Within TASK, monoclinic Ba4Hg2BiAsSb2 in Pm, monoclinic is found to have an electron effective mass m* of 0.31 m0.